DFT results

When TiGeO4 in Cmmm (+0.8% biaxial strain in the (001) plane) is calculated with DFT (PBEsol), the calculated energy band gap is 1.18 eV. When ordered Sn0.5Ge0.5C7 in P-4m2, #115 (-0.5% (001) biaxial strain) is calculated with GFN1-xTB (tight binding), the calculated energy band gap is 3.62 eV.